DFT results

CH3COOH* on bare GaSb(110), undissociated, 0.63 molecules/nm²
functional: r2SCAN+rVV10
shortest bond from adsorbate O to surface Ga: 2.07 Å
largest change in C-O bond length on adsorption: -0.043 Å
largest change in O-H bond length on adsorption: 0.023 Å
largest change in C-C bond length on adsorption: -0.012 Å

CO<sub>2</sub> adsorbed on a bare GaN(10-10) slab, undissociated, 1.01 molecules/nm²
functional: r2SCAN+rVV10
shortest bond from adsorbate O to surface Ga: 2.08 Å
shortest bond from adsorbate C to surface N: 1.39 Å
largest change in C-O bond length on adsorption: 0.130 Å